First-principles data

Task: estimate the r2SCAN meta-GGA result for BaAg3Si in P4/nmm, tetragonal.
Answer: bulk modulus 62 GPa

Task: estimate the r2SCAN meta-GGA result for K2VS2F in P-3m1, trigonal.
Answer: bulk modulus 50 GPa

Q: What does r2SCAN meta-GGA give for Sr2ScGaO5 in Ima2, orthorhombic?
A: The bulk modulus is 123 GPa.

Task: estimate the r2SCAN meta-GGA result for Sc2MnNi3 in P63/mmc.
Answer: bulk modulus 129 GPa

Task: estimate the r2SCAN meta-GGA result for W7Mo24Zn in Fm-3m, cubic.
Answer: bulk modulus 276 GPa

Task: estimate the r2SCAN+U result for MgCdFe2Ti2(PO4)6 in R3.
Answer: bulk modulus 135 GPa

Q: What does r2SCAN meta-GGA give for Tb4As3S in I4/mmm?
A: The bulk modulus is 88 GPa.

Q: What does r2SCAN meta-GGA give for ZrTiN in Pmmn, orthorhombic?
A: The bulk modulus is 162 GPa.

Q: What does r2SCAN+rVV10 give for RaTaS3 in P63/mmc?
A: The bulk modulus is 56 GPa.

Q: What does r2SCAN meta-GGA give for Lu4Zr3O12 in P-1?
A: The bulk modulus is 176 GPa.

Task: estimate the DFT (PBEsol) result for Nb2CP MAX phase.
Answer: bulk modulus 243 GPa

Q: What does r2SCAN meta-GGA give for Ba5Co5O14 in P-3m1, trigonal?
A: The bulk modulus is 115 GPa.

Q: What does r2SCAN meta-GGA give for W3P in I-42m, tetragonal?
A: The bulk modulus is 309 GPa.

Task: estimate the DFT (PBEsol) result for Sc4Mg3 in I4/mmm.
Answer: bulk modulus 48 GPa

Task: estimate the r2SCAN meta-GGA result for Ca6Ag2Hg in Immm, orthorhombic.
Answer: bulk modulus 28 GPa

Q: What does r2SCAN meta-GGA give for Zn3GaO3N in P3m1, trigonal?
A: The bulk modulus is 162 GPa.

Q: What does r2SCAN meta-GGA give for Sc2Rh6B in Fm-3m, cubic?
A: The bulk modulus is 214 GPa.

Q: What does DFT (PBEsol) give for PtPb2 in I4/mcm, tetragonal?
A: The bulk modulus is 88 GPa.

Task: estimate the r2SCAN meta-GGA result for arsenopyrite-type RuSbTe.
Answer: bulk modulus 118 GPa

Q: What does r2SCAN+rVV10 give for cesium zirconate in Cmcm, orthorhombic?
A: The bulk modulus is 51 GPa.

Q: What does r2SCAN meta-GGA give for BaBi3 in Pm-3m, cubic?
A: The bulk modulus is 42 GPa.

Task: estimate the r2SCAN meta-GGA result for BaPb3Bi in R3m, rhombohedral.
Answer: bulk modulus 26 GPa

Task: estimate the DFT-LDA result for Nb10C7 in C2/m, monoclinic.
Answer: bulk modulus 255 GPa

Task: estimate the r2SCAN meta-GGA result for Ra2Y2O5 in Pbam, orthorhombic.
Answer: bulk modulus 87 GPa

Task: estimate the r2SCAN+rVV10 result for AgGa in Pmmn.
Answer: bulk modulus 94 GPa

Task: estimate the r2SCAN+U result for Mg8Mn3O11 in R-3m, rhombohedral.
Answer: bulk modulus 164 GPa

Q: What does r2SCAN+rVV10 give for Cs2AgScCl6 in Fm-3m?
A: The bulk modulus is 34 GPa.

Task: estimate the r2SCAN meta-GGA result for SrCaPb in Pnma, orthorhombic.
Answer: bulk modulus 30 GPa

Task: estimate the r2SCAN+rVV10 result for PbHfO4 in I4_1/a, tetragonal.
Answer: bulk modulus 187 GPa

Task: estimate the r2SCAN meta-GGA result for Zr4NbN4 in I4/m, tetragonal.
Answer: bulk modulus 236 GPa

Task: estimate the r2SCAN meta-GGA result for CuVO3 in R3c, rhombohedral.
Answer: bulk modulus 155 GPa

Q: What does r2SCAN meta-GGA give for Fe2Co2Al7 in R-3m?
A: The bulk modulus is 109 GPa.